Computed values

TaN (P-6m2), free-standing 1.3 nm thick (0001) film, 9 atomic layers, both faces Ta-terminated, with 6.7 O atoms/nm² adsorbed in an ordered layer on the top face, 300 K, current along [11-20], by projection on atomic spheres / r2SCAN meta-GGA (remark: a slightly lower magnetic state may exist) / ballistic conductance fraction on the O adatoms 2.7 % / proportion of the total ballistic conductance G_bal in atomic plane 1 from the top (a plane of tantalum) 33.2 % / proportion of the total ballistic conductance G_bal in atomic plane 2 from the top (a plane of nitrogen) 1.1 % / proportion of the total ballistic conductance G_bal in atomic plane 3 from the top (a plane of tantalum) 3.5 % / proportion of the total ballistic conductance G_bal in atomic plane 4 from the top (a plane of nitrogen) 0.5 % / proportion of the total ballistic conductance G_bal in atomic plane 5 from the top (a plane of tantalum) 2.8 %
Al3Ni2 (P-3m1, trigonal), freestanding NW (wire axis ∥ [2-1-10], D = 1.15 nm), periodic Al19Ni12 cell of 31 atoms, current parallel to the wire at 300 K, weighted by atomic-sphere projections / r2SCAN meta-GGA / ballistic conductance projected onto the under-coordinated atoms, normalised to the total 67.0 %
MoSi2 (I4/mmm), free-standing 2.94 nm thick (110) film, 13 atomic layers, with 5.6 F atoms/nm² adsorbed in an ordered layer on the top face, 300 K, current along [1-1-1], by projection on atomic spheres / r2SCAN meta-GGA / ballistic conductance projected onto layer 6 from the top (Mo + Si), normalized to the total 3.7 % / ballistic conductance projected onto layer 7 from the top (Mo + Si), normalized to the total 3.5 % / ballistic conductance projected onto layer 8 from the top (Mo + Si), normalized to the total 3.6 % / ballistic conductance projected onto layer 9 from the top (Mo + Si), normalized to the total 4.0 % / ballistic conductance projected onto layer 10 from the top (Mo + Si), normalized to the total 4.4 % / ballistic conductance projected onto layer 11 from the top (Mo + Si), normalized to the total 4.9 %
Ta2N (P-3m1, trigonal), freestanding NW (wire axis ∥ [0001], D = 1.02 nm), periodic Ta20N10 cell of 30 atoms, current parallel to the wire at 300 K, weighted by atomic-sphere projections / r2SCAN meta-GGA (remark: magnetic here, unlike the bulk, perhaps spuriously; functionals differ widely on its moments) / ballistic conductance projected onto the under-coordinated atoms, normalised to the total 65.0 %
Rh (Fm-3m), free-standing 1.21 nm thick (110) film, 9 atomic layers, with 9.8 H atoms/nm² adsorbed in an ordered layer on the top face, 300 K, current along [1-10], by projection on atomic spheres / r2SCAN meta-GGA (remark: magnetic here, unlike the bulk, perhaps spuriously; functionals differ widely on its moments) / fraction of the ballistic conductance carried by layer 6 from the top 10.3 % / fraction of the ballistic conductance carried by layer 7 from the top 9.9 % / fraction of the ballistic conductance carried by layer 8 from the top 10.7 % / fraction of the ballistic conductance carried by layer 9 from the top 11.8 %
Al2Cu (I4/mcm, tetragonal), free-standing (100) slab, 1.1 nm thick,, [001] transport at 300 K, 11-atomic-layer slab with two Al-terminated surfaces, each cleaved 1.09 Å above the underlying Al layer, top side carrying an ordered O adlayer of 3.5 × 10¹⁴ atoms/cm², from projections onto atom-centered spheres / r2SCAN meta-GGA (remark: partly reconstructed from the ideal cut) / ballistic conductance fraction on the O adatoms 2.3 % / proportion of the total ballistic conductance G_bal in atomic plane 1 from the top (a plane of aluminum) 3.7 % / proportion of the total ballistic conductance G_bal in atomic plane 2 from the top (a plane of aluminum) 3.8 % / proportion of the total ballistic conductance G_bal in atomic plane 3 from the top (a plane of copper) 16.5 % / proportion of the total ballistic conductance G_bal in atomic plane 4 from the top (a plane of aluminum) 6.3 % / proportion of the total ballistic conductance G_bal in atomic plane 5 from the top (a plane of aluminum) 7.8 %
VSi2 (P6222, hexagonal), free-standing (0001) slab, 1.9 nm thick,, 9 atomic layers thick, [11-20] transport at 300 K, states projected onto atom-centered spheres / r2SCAN meta-GGA (remark: magnetic here, unlike the bulk, perhaps spuriously) / ballistic conductance projected onto layer 1 from the top (V + Si), normalized to the total 8.2 % / ballistic conductance projected onto layer 2 from the top (V + Si), normalized to the total 10.1 % / ballistic conductance projected onto layer 3 from the top (V + Si), normalized to the total 12.7 % / ballistic conductance projected onto layer 4 from the top (V + Si), normalized to the total 10.8 % / ballistic conductance projected onto layer 5 from the top (V + Si), normalized to the total 13.0 % / ballistic conductance projected onto layer 6 from the top (V + Si), normalized to the total 14.4 %
AlPt (P213, cubic), free-standing (110) slab, 3.1 nm thick,, 54 atomic layers thick, Al termination on both sides, each cut 0.65 Å above the adjacent Al/Pt plane, at 300 K, current ∥ [001], atomic-sphere projection / r2SCAN meta-GGA / proportion of the total ballistic conductance G_bal in atomic plane 1 from the top (a plane of aluminum) 1.2 % / ballistic conductance projected onto layer 2 from the top (Al + Pt), normalized to the total 5.2 % / proportion of the total ballistic conductance G_bal in atomic plane 3 from the top (a plane of platinum) 5.0 % / proportion of the total ballistic conductance G_bal in atomic plane 4 from the top (a plane of platinum) 3.5 % / ballistic conductance projected onto layer 5 from the top (Al + Pt), normalized to the total 4.2 % / proportion of the total ballistic conductance G_bal in atomic plane 6 from the top (a plane of aluminum) 0.5 %
HfN (Fm-3m, cubic), free-standing (110) slab, 0.64 nm thick,, 4 atomic layers thick, [1-10] transport at 300 K, states projected onto atom-centered spheres / r2SCAN meta-GGA (remark: magnetic here, unlike the bulk, perhaps spuriously; functionals differ widely on its moments) / ballistic conductance projected onto layer 1 from the top (Hf + N), normalized to the total 31.6 % / ballistic conductance projected onto layer 2 from the top (Hf + N), normalized to the total 18.4 %
Al3Zr (I4/mmm), free-standing 0.96 nm diameter [110] nanowire, D023 structure, 24 atoms per repeat, as Al18Zr6, 300 K, current along the wire, by projection on atomic spheres / r2SCAN meta-GGA (remark: magnetic here, unlike the bulk, perhaps spuriously; functionals differ widely on its moments; another spin state competes) / ballistic conductance projected onto the under-coordinated atoms, normalised to the total 87.0 %
Re (P63/mmc, hexagonal), free-standing (10-10) slab, 3.11 nm thick,, 26-atomic-layer slab, both surfaces Re-terminated and cut 0.80 Å above the next layer, T = 300 K, transport along [1-210], projected onto atomic spheres / r2SCAN meta-GGA / fraction of the ballistic conductance carried by layer 7 from the top 3.8 % / fraction of the ballistic conductance carried by layer 8 from the top 3.6 % / fraction of the ballistic conductance carried by layer 9 from the top 3.5 % / fraction of the ballistic conductance carried by layer 10 from the top 3.5 % / fraction of the ballistic conductance carried by layer 11 from the top 3.6 % / fraction of the ballistic conductance carried by layer 12 from the top 3.6 %
CoSi (P213), free-standing 1.1 nm thick (100) film, 20 atomic layers, both faces Co/Si-terminated and cut 0.87 Å above the next Co/Si layer, with 5.2 Cl atoms/nm² adsorbed in an ordered layer on the top face, 300 K, current along the more conductive in-plane <100> axis, by projection on atomic spheres / r2SCAN meta-GGA (remark: magnetic here, unlike the bulk, perhaps spuriously; functionals differ widely on its moments) / proportion of the total ballistic conductance G_bal in atomic plane 12 from the top (a plane of cobalt) 8.9 % / proportion of the total ballistic conductance G_bal in atomic plane 13 from the top (a plane of cobalt) 11.1 % / proportion of the total ballistic conductance G_bal in atomic plane 14 from the top (a plane of silicon) 0.8 % / proportion of the total ballistic conductance G_bal in atomic plane 15 from the top (a plane of silicon) 0.6 % / proportion of the total ballistic conductance G_bal in atomic plane 16 from the top (a plane of cobalt) 9.4 % / proportion of the total ballistic conductance G_bal in atomic plane 17 from the top (a plane of cobalt) 16.4 %